Calculated properties

NiF3 in R-3 by r2SCAN+U -> shortest Ni–F distance 1.79 Å
vlasovite (ZrNa2Si4O11) in C2/c by r²SCAN -> shortest Si–O distance 1.60 Å, shortest Zr–O distance 2.06 Å, shortest Na–O distance 2.34 Å
orthorhombic WBa3O5Cl2 in Cmcm by r²SCAN -> shortest W–O distance 1.74 Å, shortest Ba–O distance 2.62 Å, shortest Ba–Cl distance 3.15 Å
La6Ni6P17 in I-43m by r²SCAN -> shortest Ni–P distance 2.21 Å, smallest phosphorus–phosphorus separation d_min 2.23 Å, shortest La–P distance 2.95 Å
tetragonal Zn2LiRbO3 in P42/mnm by r²SCAN -> shortest Li–O distance 1.92 Å, shortest Zn–O distance 1.94 Å, shortest Rb–O distance 2.97 Å
monoclinic AlInCu2Se2S2 in C2 by r²SCAN -> shortest Cu–S distance 2.28 Å, shortest Al–S distance 2.29 Å, shortest Al–Se distance 2.40 Å, shortest In–S distance 2.51 Å
rhombohedral Sr4Se3S in R-3m by r2SCAN+rVV10 -> shortest Sr–S distance 3.04 Å, shortest Sr–Se distance 3.11 Å
monoclinic Bi3SeS3 in P21/m by r2SCAN+rVV10 -> shortest Bi–S distance 2.66 Å, shortest Bi–Se distance 3.02 Å